First-principles data

When Zn₄AuPd₃(110) surface [P4/mmm] (6.1 Å thick) is calculated with PBEsol, the work function is 4.66 eV. We ran HSE06+D3(BJ) on an isolated sheet of TaTe₃ [P2₁/m] (layer count 1) and found that its work function is 4.47 eV. When Ag₄PdCa₅(110) surface [P4/mmm] (7.6 Å thick) is calculated with HSE06, the work function is 2.88 eV. We ran HSE06 on Y₄SeS₂(10-11) surface [R-3m] (16.6 Å thick) and found that its work function is 3.45 eV. When Pd₂ScMg₂(10-11) surface [P-3m1] (12.7 Å thick) is calculated with TM, the work function is 3.69 eV. We ran r²SCAN on CoNbGe(001) surface [Pnma] (10.6 Å thick) and found that its work function is 4.01 eV. We ran HSE06 on the (110) surface of ScHfRhCo [F-43m] (4.5 Å film) and found that its work function is 3.81 eV. We ran GAM on a (001) film of PdIn (about 10 Å thick) and found that its work function is 4.15 eV. When IrRbTe₂(11-20) surface [R-3m] (4.1 Å thick) is calculated with PBEsol, the work function is 3.43 eV. When Sn₃Ni₃Au(010) surface [Cm] (10.0 Å thick) is calculated with HSE06, the work function is 4.54 eV. We ran LDA on ZnTi₄GeC₂(11-20) surface [P-6m2] (7.6 Å thick) and found that its work function is 3.49 eV. We ran LDA on CdNaAs(001) surface [Pnma] (12.0 Å thick) and found that its work function is 3.25 eV.